Simulation summary

crystal; space group; theory; result
Na5UO2(HSO4)(SO4)3·H2O; P-1; DFT (r2SCAN); "distance between the nearest hydrogen and oxygen atoms 0.97 Å; distance between the nearest sulfur and oxygen atoms 1.45 Å; distance between the nearest uranium and oxygen atoms 1.78 Å; distance between the nearest sodium and oxygen atoms 2.26 Å"
La6Ag5Au; Cmmm, #65; DFT (r2SCAN); "distance between the nearest lanthanum and silver atoms 3.25 Å; distance between the nearest lanthanum and gold atoms 3.25 Å"
FeCu3; R-3m; DFT (r2SCAN); "minimum Cu–Cu interatomic distance 2.53 Å; minimum Fe–Fe interatomic distance 2.53 Å"
RbCu4F8; C2/m, #12; DFT (r2SCAN); "distance between the nearest copper and fluorine atoms 1.95 Å; distance between the nearest rubidium and fluorine atoms 2.86 Å"
Sc6AsS3; P2_1/m, #11; DFT (r2SCAN); "distance between the nearest scandium and sulfur atoms 2.49 Å; distance between the nearest scandium and arsenic atoms 2.72 Å"
TmNiSb; F-43m, #216; DFT (r2SCAN); "distance between the nearest nickel and antimony atoms 2.71 Å; distance between the nearest thulium and nickel atoms 2.71 Å"
Ir2InB2; Fddd; DFT (r2SCAN); "distance between the nearest iridium and boron atoms 2.08 Å; distance between the nearest iridium and indium atoms 2.87 Å"
Ba6Pt2In; C2/m; DFT (r2SCAN); "minimum Pt–Pt interatomic distance 2.95 Å; distance between the nearest barium and platinum atoms 3.12 Å; distance between the nearest platinum and indium atoms 3.15 Å; distance between the nearest barium and indium atoms 3.52 Å"
Ag3PuCl6; R-3, #148; r²SCAN+U; "distance between the nearest silver and chlorine atoms 2.66 Å; distance between the nearest plutonium and chlorine atoms 2.74 Å"
Na3In3CrO8; R-3m, #166; r²SCAN+U; "distance between the nearest chromium and oxygen atoms 1.96 Å; distance between the nearest indium and oxygen atoms 2.16 Å; distance between the nearest sodium and oxygen atoms 2.41 Å"
Hf2MnFe; P4/mmm, #123; DFT (r2SCAN); "distance between the nearest hafnium and iron atoms 2.80 Å; distance between the nearest hafnium and manganese atoms 2.80 Å"
Nb2FeSi2; Immm, #71; DFT (r2SCAN); "distance between the nearest iron and silicon atoms 2.27 Å; distance between the nearest niobium and silicon atoms 2.66 Å"
SrCuZn2; R3m, #160; DFT (r2SCAN); "distance between the nearest copper and zinc atoms 2.49 Å; minimum Zn–Zn interatomic distance 2.54 Å; distance between the nearest strontium and copper atoms 3.06 Å"
filled skutterudite CeOs4Sb12; -; DFT (r2SCAN); "distance between the nearest osmium and antimony atoms 2.63 Å; distance between the nearest cerium and antimony atoms 3.50 Å"
Li3Pu3TaS8; R-3m, #166; DFT (r2SCAN); "distance between the nearest tantalum and sulfur atoms 2.50 Å; distance between the nearest lithium and sulfur atoms 2.70 Å; distance between the nearest plutonium and sulfur atoms 2.77 Å"
Rh2Ir3Cu; C2/c, #15; DFT (r2SCAN); "minimum Ir–Ir interatomic distance 2.60 Å; minimum Cu–Cu interatomic distance 2.61 Å; distance between the nearest rhodium and copper atoms 2.65 Å"
BiNb6S8; P-3; DFT (r2SCAN); "distance between the nearest niobium and sulfur atoms 2.46 Å; distance between the nearest bismuth and sulfur atoms 3.20 Å"
Ba5I2O12; Pnma, #62; DFT (r2SCAN); "distance between the nearest iodine and oxygen atoms 1.87 Å; distance between the nearest barium and oxygen atoms 2.56 Å"
FeInNpO6; P4_2nm, #102; r²SCAN+U; "distance between the nearest iron and oxygen atoms 2.03 Å; distance between the nearest neptunium and oxygen atoms 2.07 Å; distance between the nearest indium and oxygen atoms 2.14 Å"
Gd3WB7; Cmcm, #63; DFT (r2SCAN); "minimum B–B interatomic distance 1.80 Å; distance between the nearest tungsten and boron atoms 2.32 Å; distance between the nearest gadolinium and boron atoms 2.67 Å"
Rb4At3Br; Cmmm; r²SCAN+rVV10; "distance between the nearest rubidium and bromine atoms 3.53 Å; distance between the nearest rubidium and astatine atoms 3.66 Å"
Ca3MgAu6Ge4; Imm2; DFT (r2SCAN); "distance between the nearest gold and germanium atoms 2.58 Å; minimum Ge–Ge interatomic distance 2.59 Å; distance between the nearest magnesium and gold atoms 2.67 Å; minimum Au–Au interatomic distance 2.82 Å; distance between the nearest calcium and gold atoms 3.00 Å"
Mg14AgAl; P4/mmm, #123; DFT (r2SCAN); "distance between the nearest magnesium and silver atoms 3.01 Å; minimum Mg–Mg interatomic distance 3.02 Å; distance between the nearest magnesium and aluminum atoms 3.03 Å"
La2Rh3Ge5; Ibam, #72; DFT (r2SCAN); "distance between the nearest rhodium and germanium atoms 2.45 Å; distance between the nearest lanthanum and germanium atoms 3.06 Å"
Ca4Au2N; I4/mmm; DFT (r2SCAN); "distance between the nearest calcium and nitrogen atoms 2.37 Å; distance between the nearest calcium and gold atoms 3.01 Å"
YAu2Sb; R3m, #160; DFT (r2SCAN); "minimum Au–Au interatomic distance 2.80 Å; distance between the nearest gold and antimony atoms 2.84 Å; distance between the nearest yttrium and gold atoms 2.93 Å"
Cs4Rb2AuO; Cm, #8; DFT (r2SCAN); "distance between the nearest cesium and oxygen atoms 2.63 Å; distance between the nearest rubidium and gold atoms 3.55 Å"
Li2CeSbSe4; I-4m2, #119; DFT (r2SCAN); "distance between the nearest lithium and selenium atoms 2.86 Å; distance between the nearest antimony and selenium atoms 2.87 Å; distance between the nearest cerium and selenium atoms 2.90 Å"
Ba8AgAu2N; Cmmm, #65; DFT (r2SCAN); "distance between the nearest barium and nitrogen atoms 2.80 Å; distance between the nearest barium and gold atoms 3.28 Å; distance between the nearest barium and silver atoms 3.33 Å"
CaZnOSe; P63mc; DFT (r2SCAN); "distance between the nearest zinc and oxygen atoms 1.90 Å; distance between the nearest calcium and oxygen atoms 2.31 Å; distance between the nearest zinc and selenium atoms 2.45 Å"
Sc5Mg2Rh2Cu; P4/mbm, #127; DFT (r2SCAN); "distance between the nearest scandium and rhodium atoms 2.62 Å; distance between the nearest scandium and copper atoms 2.84 Å; distance between the nearest magnesium and rhodium atoms 2.98 Å"
Ag2Se; Cmcm, #63; DFT (r2SCAN); "distance between the nearest silver and selenium atoms 2.80 Å; minimum Ag–Ag interatomic distance 2.92 Å"